crystal; symmetry; system; method; remark; result
elementary step MoOCl4* → MoOCl3* + Cl* on Cl-covered Mo(321) with 7.2 preadsorbed Cl atoms per nm²; -; 1.11 nm² cell; rev-vdW-DF2; "the saddle has no imaginary mode on a rigid slab; the layer rearranges into a higher form than its reference, and a lower one may exist"; "Mo–Cl distance in the transition state, breaking bond 3.36 Å; net charge on the adsorbate at the saddle point (Bader partitioning) -2.03 e; ZPVE correction to the forward barrier height -0.03 eV"
trivalent Ge center back-bonded to two Ge atoms and one O atom near the Ge(001)/SiO2 interface; -; 0.6 Å into the Ge from interface 1; HSE; "one site in one model; this method failed its lab check on Si and SiC"; "separation of the Ge conduction-band bottom from the +1/-1 charge-state transition level, E_CBM − ε 0.58 eV; thermodynamic charge-state transition energy (+1/-1) measured from the valence band top of amorphous SiO2 3.47 eV; EC − Et (+1/-1, a-SiO2) 4.00 eV"
OH-terminated m-HfO2(001) (7.6 bridging OH nm⁻²); -; "F atom (in C4HF6; bonded to C; F-C 1.36 Å; one of 3 alike) of reacted hexafluorobutadiene (turned into C4HF6 (with H from the slab, on Hf and O)), coverage 0.95 per nm²"; HSE06 ΔSCF on r²SCAN+rVV10 geometries; "not checked against measurements; other products may be lower"; F 1s BE shift from the 6-atom average of F bonded to C in gas-phase C4F6 -1.70 eV
H at an O vacancy site in amorphous In Sn oxide with In and Sn in the atomic ratio 5:1; -; -; HSE06 (relaxed in HSE06); "a learned potential made the glass; not checked against measurements"; std. dev. of ΔEr per H over sites, vacancy filled from H2 gas, charge 0 when empty and +1 when filled, Fermi level at the conduction band minimum 0.87 eV
the reaction Ru(tmm)(CO)3* → Ru(tmm)(CO)2* + CO* on Ru(10-15) precovered with 2.4 tmm per nm²; -; 1.69 nm² cell, tmm: trimethylenemethane; harmonic transition-state theory on RPBE//rev-vdW-DF2; may be too fast, as any rise to the separated fragments isn't counted; log₁₀ of the reaction probability per gas-surface collision at 300 °C, without blocking by the layer -15.9
HZO; Pc, monoclinic; (V(O)–Y(Zr)) defect complex, on the O site with 1 Hf + 2 Zr neighbours at a mean 2.11 Å, net spin 1 μB at charge -2 and 0 μB at charge -3; HISS; "one charge is never the lowest (negative U); the pair isn't bound at some charges; this method missed its lab check"; "(-2/-3) triple acceptor level above the valence band 6.03 eV; (-2/-3) triple acceptor level below the conduction band 0.47 eV"
amorphous In-Ga oxide (In:Ga = 1:1); -; "O atom (bonded to 3 In and 1 Ga; 3.74 Å from the defect) at an O vacancy (charge 0; the missing O was bonded to 3 In and 1 Ga; nearest metals Ga at 1.6 Å, In at 2.1 Å, In at 2.6 Å, In at 2.6 Å and Ga at 3.6 Å)"; LAK on r²SCAN geometries; "such values missed their lab check; a learned potential made the glass"; ¹⁷O QCC (C_Q) -1.52 MHz
α-alumina; R-3c, rhombohedral; Co(Al) defect, charge -1, spin 3/2, about C3 symmetry, nucleus: Al with 6 O at 1.89 to 1.93 Å, 2.7 Å from the atom with the most spin; DD-PBE0 on HSE06 geometries; -; "e²qQ/h of ²⁷Al 1.23 MHz; spin density integrated over the atom's Voronoi cell -0.001 electrons"
amorphous form of Ga2O3; -; Ga atom (bonded to 5 O at 1.88 to 1.92 Å), defect-free, quenched sample 5; r²SCAN with semicore states; "such values missed their lab check; a learned potential made the glass"; ⁷¹Ga quadrupolar coupling constant C_Q 14.7 MHz
wurtzite GaN co-doped with Mg (25% of cation sites) and Mo (8.33% of cation sites); -; stress-free, one quasi-random Ga32Mg12Mo4N48 cell; r²SCAN+rVV10; -; average Bader charge of Ga 1.65 e
the aqueous oxidation of the Ge-Si bond of GeH2F-SiH3 (a cluster model of SiGe) by HO2⁻; -; 3 further explicit waters, etchant at 1 mol/L, multistep oxidation; r²SCAN-D4/SMD//B3LYP-D4; "this method missed its lab check; the change with temperature is unreliable; counts from a minimum that may not be reached; ωB97M-V's barriers for Ge and SiGe are far above those from measured etch rates"; per-bond log10 TST rate (rate in s⁻¹) for 1 M etchant at T = 80 °C 6.9
amorphous InGaZnO4 surface model (OH coverage = 6.9 nm⁻²); -; band of the Ga-O stretch of OH bonded to Ga (one mode per cell) at the reacting site before the step O-H* + O-SiH2(NHtBu)* → (O)2SiH2* + tBuNH2 (earlier: SiH2(NHtBu)2 binds at O-H and loses NHtBu as tBuNH2), 1.2 nm² cell; GGA-PBEsol; "such values missed their lab check in r2SCAN+rVV10; one small patch, and a learned potential made the glass"; harmonic wavenumber 593 1/cm
gaseous InH2(NH3); -; name: amminedihydridoindium; binary-encounter-Bethe (BEB) theory on Hartree-Fock orbitals with an ωB97M-V threshold; this method missed its lab check; total electron ionization (EI) cross-section maximum 8.52 Å²
clean InP(110); -; "surface In atom (bonded to 2 P, and to F and Cl of the adsorbate; 0.7 Å below the adsorbate-free surface's top heavy atom) beside reacted ClF3 (split into Cl (on In and P), 2 × F (on In) and F (on P)), coverage 0.68 per nm²"; r²SCAN on r²SCAN+rVV10 geometries; other products may be lower; "ground-state Bader charge of In 1.13 e; In Bader charge (core-hole state, incl. hole charge) 1.32 e"
hexagonal lanthanum oxide; -; (Zr(La)–Hf(La)) defect complex, charge +1, spin 1/2, about Cs symmetry, nucleus: O with 1 Zr at 2.07 Å and 3 La at 2.40 to 2.44 Å, 2.07 Å from the atom with the most spin, mean of 2 alike; r²SCAN on HSE06 geometries; "this charge is never the stable one; in a test radical the isotropic part was over 25% off the all-electron value"; "isotropic ¹⁷O HFCC -5.30 MHz; uniaxial hyperfine constant b of the oxygen-17 nucleus (A∥ = a + 2b) -4.69 MHz"
gas-phase dissociation ZnCl2(NHMe2) → ZnCl(NHMe2) + Cl; -; -; CCSD(T)//ωB97X-D3(BJ); not checked against measurements; bond dissociation energy at 0 K 4.73 eV
a free-standing (100) film of 7 cation layers cut from rock salt (Fm-3m) MgO; -; 3×3 cell, bare, doped with 1 Ba for Mg per 79 Å² cell, dopants in the outermost cation layer; r²SCAN+rVV10; this method missed its lab check; segregation energy of Ba from the film's middle, negative if favorable -5.697 eV per Ba
zinc-blende ZnS(110), with one H2S for each top Zn, a third of them split into SH and H; -; "surface S atom (bonded to H and Zn, and to O of the adsorbate; donating an H bond to S; 0.2 Å below the adsorbate-free surface's top heavy atom) beside reacted atomic O (turned into OH (with H from the slab, on S)), coverage 0.82 per nm²"; r²SCAN on r²SCAN+rVV10 geometries; "the surface is metastable, as it has a lower form; other products may be lower"; ground-state Bader charge of S 0.48 e
HF-assisted oxidation by H2O2 in water of the Ge-Si bond in a Ge(SiH3)2(OH)-SiH3 cluster representing SiGe; -; 3 further explicit waters, etchant at 1 mol/L, its parts already together, multistep oxidation; PBE0-D3(BJ)/SMD//B3LYP-D4; this method missed its lab check; "Gibbs free energy of association of the separated reactants into the reactant complex at 25 °C 11.7 kJ/mol; Gibbs energy of activation Δ‡G for TS1 measured from the isolated reactants (formation of the Si-F bond, 25 °C) 67.1 kJ/mol; free energy at 25 °C of the 1st intermediate, before bond scission, taking the separated reactants as zero 44.6 kJ/mol; Gibbs free energy change ΔG on going from the separated reactants to the second TS (Ge–Si scission) at 25 °C 65.0 kJ/mol; ΔG(INT2) vs. separated reactants (bond broken, site left vacant, 25 °C) 35.7 kJ/mol; Gibbs energy of the third transition state relative to the separated reactants (Ge-O forms, O-O breaks and 3 H transfers, 25 °C) 78.2 kJ/mol"
amorphous InGaZnO_x (In/Ga/Zn molar ratio 3/1/2); -; "In atom (bonded to 5 O; 3.41 Å from the defect) at an O vacancy with one H 2.8 Å away (charge -1; as H on metal; the missing O was bonded to 1 In, 1 Ga and 2 Zn; the metals nearest to the vacant site are Ga at 1.5 Å, In at 1.8 Å, Zn at 2.7 Å, Zn at 2.9 Å and Zn at 3.0 Å)"; LAK on r²SCAN geometries; "such values missed their lab check, which had only other elements; a learned potential made the glass; it may ionize in a larger cell; metals trap two of the electrons, and in HSE06 such forms are almost never as stable as charge +1; the sign means little, as η is near 1"; ¹¹⁵In quadrupolar coupling constant C_Q -143 MHz
the reaction Mo(Cp)* → Mo* + (Cp)* on Mo/Si-terminated tetragonal MoSi2(110); -; -; harmonic transition-state theory on rev-vdW-DF2; "this method missed its lab check on barriers; DFT didn't follow the whole path"; "log10 of the forward rate constant in s⁻¹ at 200 °C -9.5; log10 of the forward rate constant in s⁻¹ at 300 °C -5.8; log10 of the forward rate constant in s⁻¹ at 400 °C -3.2; log10 kb (s⁻¹ per site, unit coverages) at 300 °C 10.5"
wurtzite AlN co-doped with Mg (8.33% of cation sites) and Zr (8.33% of cation sites); -; (0001) film at -3% biaxial strain, one quasi-random Al40Mg4Zr4N48 cell, uniform polarization reversal through the layered hexagonal structure; r²SCAN+rVV10; not checked against measurements; "energy barrier to polarisation reversal, ΔEb 557.3 meV per formula unit; energy of the switched state relative to the initial state, with the dopant sites unchanged 6.7 meV per formula unit; c-axis spontaneous polarization, half the polarization change on switching 140.4 μC cm⁻²"
amorphous gallium zinc oxide with an atomic Ga:Zn ratio of 1:1; -; "O atom (of a hydroxyl; neighbours Ga at 1.85 Å (which has 4 O), Zn at 1.97 Å (4 O); H at 0.984 Å; 0.98 Å from the defect) at interstitial H (charge +1; as a hydroxyl; nearest metals Ga at 2.4 Å, Zn at 2.5 Å, Ga at 2.6 Å, Zn at 3.1 Å and Zn at 3.1 Å)"; HSE06 on r²SCAN geometries; "such values missed their lab check; a learned potential made the glass; includes a lasting rearrangement of the glass; the sign means little, as η is near 1"; "¹⁷O QCC (C_Q) -6.29 MHz; EFG asymmetry parameter η 0.95"
Si2H6* decomposition to SiH3SiH2* and H* on the (211) face of iridium carrying 1.6 acetylacetonate groups per square nanometer; -; 1.82 nm² cell, acac: acetylacetonate; harmonic transition-state theory on rev-vdW-DF2; "this method missed its lab check on clean surfaces' barriers; it may split as it lands; the layer has a lower arrangement that the search missed; the search may have missed a lower arrangement of the layer; the saddle is mainly another motion than the bond's breaking; may be too fast, as any rise to the separated fragments isn't counted; a reactant or product has no intact minimum"; "log10 of the forward rate constant in s⁻¹ at 200 °C 12.0; log10 of the forward rate constant in s⁻¹ at 300 °C 12.1; log10 of the forward rate constant in s⁻¹ at 400 °C 12.1"